Formula & Space group & Theory & Bulk elastic modulus [GPa] \\
\hline
Ti4CoSn & P4/mcc, #124 & PET-OMat-S (machine-learned potential) & 108 \\
RbSrSb & P4/nmm & optB88-vdW & 17 \\
BaAu2ZnIn & I-4m2 & PET-OMat-S (machine-learned potential) & 52 \\
BaCuTeO6 & P312 & DFT-PBEsol & 91 \\